{"formula": "aqueous oxidation of the Si-Si bond of SiH2(OH)-SiH2PH2 (a cluster model of phosphorus-doped silicon) by HO2⁻", "case": "extra explicit H2O: 3, etchant: 1 mol/L, reaction type: multistep oxidation", "xc": "PBE0-D3(BJ)/SMD//B3LYP-D4", "remark": "this method missed its lab check", "free energy of the pre-reaction complex with respect to the isolated reactants at 25 °C [kJ/mol]": -17.5, "ΔG_TS1 relative to the sum of the isolated reactants (Si–O bond making, T = 25 °C) [kJ/mol]": 23.1, "ΔG(INT) vs. separated reactants (adduct, 25 °C) [kJ/mol]": 0.7, "Gibbs free energy of TS2 (Si–O formation, Si–Si and O–O cleavage, H transfer) relative to the separated reactants at 25 °C [kJ/mol]": 6.3, "ΔG of the product complex vs. separated reactants (25 °C) [kJ/mol]": -519.2}